1. the reaction C2H5* + O* → C2H4* + OH* on Rh(211): rev-vdW-DF2 C-H bond length in the transition state (breaking bond) 1.42 Å, H···O distance in the TS geometry (bond making) 1.44 Å, ν‡ (magnitude of the imaginary frequency, fixed slab) 1322 cm⁻¹, net Bader charge on the adsorbate in the activated complex -0.69 e, E_ZPE(TS) − E_ZPE(IS) -0.13 eV
2. c-[CCHCH(O)CH₂CH₂CH]* + O* → c-[CCCH₂CH₂CH(O)CH]* + OH* on Ru(0001): rev-vdW-DF2 C-H bond length in the transition state (breaking bond) 1.55 Å, H···O distance in the TS geometry (bond making) 1.27 Å, ν‡ (magnitude of the imaginary frequency, fixed slab) 1558 cm⁻¹, net Bader charge on the adsorbate in the activated complex -1.69 e, E_ZPE(TS) − E_ZPE(IS) -0.16 eV
3. CH₂NH* dissociation to CHNH* + H* at the (111) surface of molybdenum: rev-vdW-DF2 C-H bond length in the transition state (breaking bond) 1.64 Å, ν‡ (magnitude of the imaginary frequency, fixed slab) 985 cm⁻¹, net Bader charge on the adsorbate in the activated complex -0.94 e, E_ZPE(TS) − E_ZPE(IS) -0.15 eV
4. elementary step CH₃CH₂CH₂CH* + * → CH₃CH₂CH₂C* + H* on RuAl(100) with Al termination: rev-vdW-DF2 C-H bond length in the transition state (breaking bond) 1.95 Å, ν‡ (magnitude of the imaginary frequency, fixed slab) 579 cm⁻¹, net Bader charge on the adsorbate in the activated complex -1.77 e, E_ZPE(TS) − E_ZPE(IS) -0.15 eV